{"compound": "a free-standing (101) film of 8 cation layers cut from polar orthorhombic (Pca21) HfO2", "system": "polar axis c, 1×2 cell, with 1 × (F⁻ added on the positive face and O replaced by F on the negative face) per 73 Å² cell", "method": "r2SCAN+rVV10", "remark": "not checked against measurements", "mean bond length in cation layer 1 (counted from the polarization's positive face) [Å]": 2.059, "mean bond length in cation layer 2 (counted from the polarization's positive face) [Å]": 2.117, "mean bond length in cation layer 3 (counted from the polarization's positive face) [Å]": 2.128, "mean bond length in cation layer 4 (counted from the polarization's positive face) [Å]": 2.127, "mean bond length in cation layer 5 (counted from the polarization's positive face) [Å]": 2.126, "mean bond length in cation layer 6 (counted from the polarization's positive face) [Å]": 2.130}
{"compound": "isolated slab with 8 metal-atom layers built from bulk P42/nmc Hf0.5Zr0.5O2 in the (100) orientation", "system": "(hkl) in the 3.6 × 3.6 × 5.2 Å cell setting, Hf/Zr ordered in alternate planes, 1×2 in-plane supercell, no adsorbates", "method": "r2SCAN+rVV10", "remark": "not checked against measurements; the film left that phase as it relaxed, and what it became depends on the search", "mean bond length in cation layer 1 (counted from the surface, mean of both faces) [Å]": 2.107, "mean bond length in cation layer 2 (counted from the surface, mean of both faces) [Å]": 2.134, "mean bond length in cation layer 3 (counted from the surface, mean of both faces) [Å]": 2.115, "mean bond length in cation layer 4 (counted from the surface, mean of both faces) [Å]": 2.124}
{"compound": "freestanding ZrO2 membrane with (101) faces and 8 cation layers, derived from the polar oIII polymorph (Pca2_1)", "system": "c is the polar axis, no adsorbates, in-plane lattice allowed to relax, areas and surface polarity labels refer to the as-cut slab", "method": "r2SCAN+rVV10", "remark": "not checked against measurements; the film left that phase as it relaxed, and what it became depends on the search", "mean bond length in cation layer 1 (counted from the polarization's positive face) [Å]": 2.058, "mean bond length in cation layer 2 (counted from the polarization's positive face) [Å]": 2.119, "mean bond length in cation layer 3 (counted from the polarization's positive face) [Å]": 2.137, "mean bond length in cation layer 4 (counted from the polarization's positive face) [Å]": 2.141, "mean bond length in cation layer 5 (counted from the polarization's positive face) [Å]": 2.120, "mean bond length in cation layer 6 (counted from the polarization's positive face) [Å]": 2.184}
{"compound": "β-Ga2O3 film (C2/m phase, (-201) orientation, free-standing, 6 cation layers)", "system": "hkl for a 12.2 × 3.0 × 5.8 Å cell, 2×1 in-plane cell, +4 HF per face per 45 Å²", "method": "r2SCAN+rVV10", "remark": "not checked against measurements", "mean bond length in cation layer 1 (counted from the surface, mean of both faces) [Å]": 1.965, "mean bond length in cation layer 2 (counted from the surface, mean of both faces) [Å]": 1.921, "mean bond length in cation layer 3 (counted from the surface, mean of both faces) [Å]": 1.932}